When cubic IrNi3O4 (No. 221) is calculated with DFT (r2SCAN), the net magnetic moment is 0.00 μB/atom.
When monoclinic Ag12As3Se16Tc (No. 8) is calculated with r2SCAN+rVV10 (remark: the magnetic order is undecided), the net magnetic moment is 0.06 μB/atom.
We ran OFR2 on C14 zirconium dialuminide (No. 194) and found that its net magnetic moment is 0.00 μB/atom.
We ran r2SCAN+rVV10 on monoclinic Hf15N29Sc13 (No. 8) and found that its net magnetic moment is 0.00 μB/atom.
We ran DFT (r2SCAN) on monoclinic O3SiV (No. 15) and found that its net magnetic moment is 0.00 μB/atom.
When PaC (Fm-3m) is calculated with DFT (r2SCAN), the net magnetic moment is 0.00 μB/atom.
We ran DFT (r2SCAN) on tetragonal AuNbW2 (No. 129) and found that its net magnetic moment is 0.00 μB/atom.
When monoclinic H2LiO4V (No. 4) is calculated with r2SCAN+rVV10, the net magnetic moment is 0.00 μB/atom.
We ran DFT (r2SCAN) on orthorhombic palladium(IV) oxide (No. 62) and found that its net magnetic moment is 0.00 μB/atom.
We ran r2SCAN+rVV10 on rhombohedral F3H3HgO (No. 161) and found that its net magnetic moment is 0.00 μB/atom.
When tetragonal AlHf2MgN4 (No. 123) is calculated with DFT (r2SCAN), the net magnetic moment is 0.00 μB/atom.
When orthorhombic indium monochloride (No. 63) is calculated with optB86b-vdW, the net magnetic moment is 0.00 μB/atom.
When monoclinic In2Ir2PtS2 (No. 12) is calculated with hybrid DFT (HSE06), the net magnetic moment is 0.00 μB/atom.
When rhombohedral CaMgTe2 (No. 166) is calculated with r2SCAN+rVV10, the net magnetic moment is 0.00 μB/atom.
When rhombohedral Cd3Zr2 (No. 166) is calculated with DFT-PBEsol, the net magnetic moment is 0.00 μB/atom.
When triclinic Ca8(OH)14Te·H2O (No. 1) is calculated with r2SCAN+rVV10, the net magnetic moment is 0.00 μB/atom.
When tetragonal Ge15Mg21Sr5 (No. 83) is calculated with DFT (r2SCAN), the net magnetic moment is 0.00 μB/atom.
We ran DFT (r2SCAN) on tetragonal AgAu4 (No. 87) and found that its net magnetic moment is 0.00 μB/atom.
We ran r2SCAN+rVV10 on KBeAlTe3 (C2/c) and found that its net magnetic moment is 0.00 μB/atom.
We ran DFT (r2SCAN) on orthorhombic Br2CdI2InNa (No. 62) and found that its net magnetic moment is 0.00 μB/atom.
When Mn3Rh2AuHg2 (Pmm2) is calculated with DFT (r2SCAN), the net magnetic moment is 0.00 μB/atom.
When monoclinic Al3O6V (No. 11) is calculated with r2SCAN+U, the net magnetic moment is 0.00 μB/atom.
We ran r2SCAN+U+rVV10 on monoclinic Fe6O7 (No. 5) and found that its net magnetic moment is 0.00 μB/atom.
We ran DFT (r2SCAN) on orthorhombic Ge2LuY (No. 38) and found that its net magnetic moment is 0.00 μB/atom.
We ran HSEsol on rhombohedral IrMg24N15 (No. 148) and found that its net magnetic moment is 0.00 μB/atom.
When rhombohedral Bi3O14Ta3Zn2 (No. 166) is calculated with hybrid DFT (HSE06), the net magnetic moment is 0.00 μB/atom.
When trigonal CsP2RbSn2 (No. 156) is calculated with DFT (r2SCAN), the net magnetic moment is 0.00 μB/atom.
When orthorhombic Co2Mg3O8Sc2 (No. 69) is calculated with hybrid DFT (HSE06), the net magnetic moment is 0.00 μB/atom.
We ran DFT (r2SCAN) on hexagonal Mo2PS2 (No. 194) and found that its net magnetic moment is 0.00 μB/atom.
When Ba2PdGe (P21/m) is calculated with DFT-PBEsol, the net magnetic moment is 0.00 μB/atom.
When NaAgCl2 (R-3m) is calculated with DFT (r2SCAN), the net magnetic moment is 0.00 μB/atom.
When tetragonal AlCsTe2 (No. 122) is calculated with r2SCAN+rVV10, the net magnetic moment is 0.00 μB/atom.